DFT results

CdZn3O4 (R-3m) by PBEsol -> bulk modulus 175 GPa
NbTaBaO₆ (Cm, monoclinic), -0.75% uniaxial strain along [001] by r2SCAN+SOC -> volume 15.6 Å³ per atom
Ga₃CuIn₂O₆ (C2/m, monoclinic), +3% biaxial strain in the (001) plane by r²SCAN -> volume 12.7 Å³ per atom
Pb₂ZnBeN₄ (I4̄, tetragonal) by PET-MAD-S 1.6+D3(BJ) (machine-learned potential) -> elastic constant C44 96.78 GPa, Poisson's ratio (Hill average) 0.289, longitudinal speed of sound in a polycrystal 5.136 km/s, transverse speed of sound in a polycrystal 2.796 km/s, elastic Debye temperature 393.8 K
VHfSe₂Te₂ (P2/m, monoclinic), on the lattice of HfZrSe2Te2 by HSE06+D3(BJ) -> net moment 0.23 μB per atom
antiperovskite Lu3AlC (Pm-3m) by HSE06 -> density of states within about 0.2 eV of the Fermi level 0.092 states/eV per atom
Ba₂GeSe₄ (Ama2, orthorhombic) by HISS -> calculated smallest direct gap 3.288 eV
In₃Zr₆C₂As (Cm, monoclinic) by r²SCAN -> volume 19.8 Å³ per atom
La₂S₂Se (Immm, orthorhombic) by r²SCAN -> mean electron mass 0.75 electron masses
Zn₄Pd₃NiAs₄ (P4̄3m, cubic) by HSEsol (remark: doubtful) -> energy of mixing from NiZnAs and PdZnAs in the F-43m structure -7.084 meV/atom
Zn₆Au₂AgHf₃ (Immm, orthorhombic) by PET-OMat-S (machine-learned potential) -> shear modulus (Hill average) 31.16 GPa, Young's modulus (Hill average) 85.56 GPa, highest zone-centre vibration of the computed cell 192.6 cm⁻¹, energy of mixing from HfAgZn2 and HfAuZn2 in the Fm-3m structure -0.132 meV/atom, Poisson's ratio (Hill average) 0.373, longitudinal speed of sound in a polycrystal 3.606 km/s
GaHf₄Ge (I422, tetragonal) by PBEsol -> volume 19.0 Å³ per atom
A15 IrV₃, +1.5% shear strain between [001] and [110] by HSE06 -> lowest optical phonon at the zone centre (negative if imaginary) 147.9 cm⁻¹
VMgI₃Br (C2/m, monoclinic) by r2SCAN+D3(BJ) -> net moment 0.50 μB per atom
BiSb₃P₄O₄ (P1, triclinic) by HSE06+D3(BJ) -> calculated band gap 1.40 eV
fluorite-type strontium chloride by MACE-MPA-0+D3(BJ) (machine-learned potential) -> lowest optical phonon at the zone centre (negative if imaginary) 135.1 cm⁻¹
Ga₂AgPTe₂ (I4̄m2, tetragonal) by SevenNet-0 (machine-learned potential) -> lowest optical phonon at the zone centre (negative if imaginary) 33.19 cm⁻¹
Ag2InGa (P4/mmm), on the lattice of Mg2InGa by HSE06 (remark: doubtful) -> mean Fermi velocity 11.27 10⁵ m/s
Al₂AuTi₃ (P4/mmm, tetragonal) by HSE06 -> bulk modulus 131 GPa
MgHgO2 (R-3m), at 4 GPa by evGW0@r2SCAN -> calculated smallest direct gap 3.729 eV
CuAuZr (P6̄m2, hexagonal) by r²SCAN -> lattice constant a 4.472 Å, lattice constant c 2.934 Å, density 11.49 g/cm³, mean distance to the nearest neighbour 2.699 Å
Au₂Mo₃ (I4/mmm, tetragonal) by PBEsol -> energy of formation 0.16 eV per atom
Ta₂Ca₃O₈ (R3̄m, rhombohedral) by MACE-MPA-0 (machine-learned potential) -> volume 15.1 Å³ per atom
HfMo2VC4 (P4/mmm) by PET-MAD-S 1.6 (machine-learned potential) -> bulk modulus 284 GPa